Simulation summary

## AlMe3 adsorbed on bare amorphous InGaZnO4, coverage 0.86 per nm², intact
RPBE-D3//r²SCAN+rVV10 results
remark: not checked against measurements; one small patch, and a learned potential made the glass; at best metastable, as a reacted form is lower in r2SCAN+rVV10
E_ads (vs. ½ Al2Me6): -1.51 eV